Computed values

Within r²SCAN on r²SCAN+rVV10 geometries, a surface Al atom (bonded to 3 O and Cl, and to O of the adsorbate; 1.9 Å below the adsorbate-free surface's top heavy atom; one of 2 alike) beside the adsorbed product of the step O-H* + Ti(OiPr)4 → O-Ti(OiPr)3* + iPrOH on chlorinated α-phase Al₂O₃(0001) bearing 5.1 terminal chlorine (Cl) and 5.1 bridging OH groups per nm² (coverage = 0.73/nm2) (remark: the product may have lower forms) is found to have a Bader atomic charge q(Al) in the electronic ground state of 2.48 e, a Bader charge of Al with the core hole (hole charge included) of 2.86 e and an initial-state Al 2p3/2 CLS range over like atoms (max − min) of 0.11 eV. The hafnium–boron complex (Hf_{Al}–B_{Al}) in wurtzite AlN (space group P6₃mc) (charge state -1) was studied in r²SCAN (remark: the ground state's spin is unsure), where its atoms-in-molecules (AIM) charge of one aluminum atom 4.4 Å from the defect's center equals 2.40 e, its atoms-in-molecules (AIM) charge of one aluminum atom 4.5 Å from the defect's center equals 2.40 e, its atoms-in-molecules (AIM) charge of one aluminum atom 5.0 Å from the defect's center equals 2.40 e, its atoms-in-molecules (AIM) charge of one nitrogen atom 5.5 Å from the defect's center equals -2.40 e and its atoms-in-molecules (AIM) charge of one nitrogen atom 5.9 Å from the defect's center equals -2.40 e. Al on Sc's site next to F on O's site in cubic Sc2O3 (space group Ia-3) (charge +1, on the Sc site with 6 O at 2.12 Å, atom: Al with 5 O at 1.85 to 1.94 Å and 1 F at 2.29 Å, part of the defect) was studied in r²SCAN, where its ground-state q_Bader(Al) equals 2.51 e.